Calculated properties

Within harmonic transition-state theory on RPBE//rev-vdW-DF2, CH3C(C)CHC(CH3)CH2O* → CH3C(C)CHC(CH3)CHO* + H* on Ru(0001) is found to have a log10 k_fwd (s⁻¹) at 200 °C of 7.5, a log10 k_fwd (s⁻¹) at 300 °C of 8.6, a log10 k_fwd (s⁻¹) at 400 °C of 9.3 and a log10 of the reverse rate constant in s⁻¹ at 300 °C, per site at unit coverages of 4.4.
Within harmonic transition-state theory on rev-vdW-DF2, the reaction dmap* → CH3N(CH3)CH2C(CH3)O* + H* on Si-terminated NiSi2(111) (dmap: 1-dimethylamino-2-propoxide) (remark: this method missed its lab check on barriers; the barrier may be too low, as DFT didn't follow the whole path) is found to have a log10 k_fwd (s⁻¹) at 200 °C of -1.9, a log10 k_fwd (s⁻¹) at 300 °C of 0.8, a log10 k_fwd (s⁻¹) at 400 °C of 2.7 and a log10 of the reverse rate constant in s⁻¹ at 300 °C, per site at unit coverages of 5.4.
CCCCC* formation from the C5* ring on Mo(321) (ring-C5: a ring of bare carbon atoms) was studied in harmonic transition-state theory on r²SCAN+rVV10//rev-vdW-DF2 (remark: the same calculation in rev-vdW-DF2 missed its lab check on barriers), where its log10 k_fwd (s⁻¹) at 200 °C equals 9.7, its log10 k_fwd (s⁻¹) at 300 °C equals 10.3, its log10 k_fwd (s⁻¹) at 400 °C equals 10.8 and its log10(k_rev/s⁻¹) at 300 °C equals -8.1.
the reaction CH2NH* → CH2* + NH* on Si-terminated MnP-type RhSi(011) (axes b < a < c) was studied in harmonic transition-state theory on r²SCAN+rVV10//rev-vdW-DF2 (remark: the same calculation in rev-vdW-DF2 missed its lab check on barriers), where its log10 k_fwd (s⁻¹) at 200 °C equals -2.6, its log10 k_fwd (s⁻¹) at 300 °C equals 0.3, its log10 k_fwd (s⁻¹) at 400 °C equals 2.4, its log10 of the reverse rate constant in s⁻¹ at 300 °C, per site at unit coverages equals 4.9 and its log10 of the reactive sticking coefficient at 300 °C equals -3.4.